Calculated properties

| formula | symmetry | case | method | remark | result |
|---|---|---|---|---|---|
| ZrO2 | P42/nmc | Ag on Zr's site | DD-RSH-CAM | - | distance from the Ag atom to its nearest neighbour, O (charge +1) 1.94 Å; displacement of the Ag atom from the lattice site (charge +1) 0.56 Å; distance from the Ag atom to its nearest neighbour, O (charge 0) 1.94 Å; displacement of the Ag atom from the lattice site (charge 0) 0.45 Å; distance from the Ag atom to its nearest neighbour, O (charge -1) 1.97 Å; displacement of the Ag atom from the lattice site (charge -1) 0.40 Å |
| monoclinic HfO₂ | No. 14 | silver interstitial (Agᵢ) | DD-RSH-CAM | this charge state isn't settled | distance from the Ag atom to its nearest neighbour, O (charge -2) 2.20 Å; distance from the Ag atom to its nearest neighbour, O (charge -3) 2.22 Å |